Within DD-PBE0 on HSE06 geometries, a complex of a missing O atom and an In atom occupying a Hf lattice site in monoclinic HfO2 (charge +2, spin 1/2, on the O site with 3 Hf at a mean 2.08 Å, about C1 symmetry, nucleus: O with 2 Hf at 2.19 to 2.27 Å, 1 In at 2.20 Å and 1 O at 2.50 Å, with the most spin) is found to have an isotropic ¹⁷O hyperfine coupling a of -46.8 MHz, an axial ¹⁷O hyperfine coupling b (A∥ = a + 2b) of -115 MHz, a quadrupole coupling eQVzz/h of ¹⁷O of -12.6 MHz and a net spin on the atom (in its Voronoi cell) of 0.759 electrons.

Within optB88-vdW//r2SCAN+rVV10, the reaction [C2H2N3]* + Mo(CO)6 → [C2H2N3]Mo(CO)5* + CO at a full inhibitor layer of 1,2,4-triazole (bound by triazole + OH* → C2H2N3* + H2O; 3.4 per nm²), less one molecule per cell, on a-SiO2 (4.1 OH/nm²) (A = 1.45 nm² per cell) (remark: not checked against measurements; one patch of a glass that a learned potential made; the slab has a lower form) is found to have a reaction energy (from the separated reactants to the adsorbed products) of -0.28 eV and a reaction energy (from the separated reactants to the separated products) of 0.13 eV.